DFT results

With HSE06, we obtain for HfAgZn (P-6m2) (remark: without LO-TO splitting) a highest zone-center phonon of 188 cm⁻¹. With PBEsol, we obtain for SrNiCuZn (R3m) a lowest optical phonon at the zone centre (negative if imaginary) of 68.15 cm⁻¹. Calculations on TaRhPt (P6_3/mmc) with PET-MAD-S 1.6 (machine-learned potential) yield a volume of 15.6 Å³ per atom. Calculations on ordered Ti0.5Hf0.5Si (Pmc2_1) with r2SCAN yield an electron-phonon coupling constant λ of 0.137 and an electrons' mean free path at 300 K of 15.55 nm.